Simulation summary

## GaNi2Pd in #123
AM05 results
net spin moment: 0.17 μ_B/atom